Calculations on C2Hf4SeTe (space group R3m, rhombohedral) (2 + 2 superlattice) with PBEsol yield a DOS within ~0.4 eV of EF of 0.157 states/eV per atom. With r2SCAN, we obtain for Ni2S6Te (space group P-31m, trigonal) a DOS within ~0.4 eV of EF of 0.524 states/eV per atom. With HSE06, we obtain for NiPt2 (space group I4/mmm, tetragonal) a DOS within ~0.4 eV of EF of 0.370 states/eV per atom, a spin polarization ratio near the Fermi energy of -21.58 % and a largest local magnetic moment (spin contribution) of 1.309 Bohr magnetons. Calculations on V5Pd (space group P4/mmm) with OFR2 yield a DOS within ~0.4 eV of EF of 1.177 states/eV per atom. With rSCAN, we obtain for CNb2 (space group P-3m1, trigonal) a DOS within ~0.4 eV of EF of 0.433 states/eV per atom. Calculations on Ba8PbGeP2 (space group P4/mmm) (2 + 2 superlattice) with HSE06 yield a DOS within ~0.4 eV of EF of 0.459 states/eV per atom. Calculations on BCSc6 (space group P2/c, monoclinic) (2 + 2 superlattice) with PBEsol yield a DOS within ~0.4 eV of EF of 1.315 states/eV per atom. Calculations on CZr4 (space group Pm-3m, cubic) with PBEsol yield a DOS within ~0.4 eV of EF of 1.122 states/eV per atom. With r2SCAN, we obtain for Zr3Ru2Ir (space group P4/mmm) a DOS within ~0.4 eV of EF of 0.586 states/eV per atom. Calculations on CoNiSi2 (space group Pmm2, orthorhombic) (1 + 1 superlattice) with LDA yield a DOS within ~0.4 eV of EF of 0.466 states/eV per atom and a largest local magnetic moment (spin contribution) of 0.001 Bohr magnetons. With HSE06, we obtain for D019 SnTi3 a DOS within ~0.4 eV of EF of 0.751 states/eV per atom. With r2SCAN, we obtain for CoPdB2 (space group Pmc21) (1 + 1 superlattice) a DOS within ~0.4 eV of EF of 0.475 states/eV per atom, a Hill shear modulus of 88.77 GPa, a Young's modulus (Voigt–Reuss–Hill average) of 237.1 GPa, a Γ-point frequency of the computational cell's topmost phonon branch of 813.1 cm^-1, an isotropic Poisson ratio (VRH) of 0.335 and a longitudinal acoustic velocity (polycrystalline average) of 6.473 km s⁻¹. With LDA, we obtain for V2Ru2CoNiPt2 (space group Pmmm) (2 + 2 superlattice) a DOS within ~0.4 eV of EF of 0.929 states/eV per atom. With PBEsol, we obtain for HfSn2 (space group Cmcm, orthorhombic) a DOS within ~0.4 eV of EF of 0.378 states/eV per atom. With PBEsol, we obtain for YSi2 (space group P6/mmm) a DOS within ~0.4 eV of EF of 0.520 states/eV per atom. With HSE06, we obtain for Mo5Nb2W5 (space group P2/c, monoclinic) (2 + 2 superlattice) a DOS within ~0.4 eV of EF of 0.369 states/eV per atom.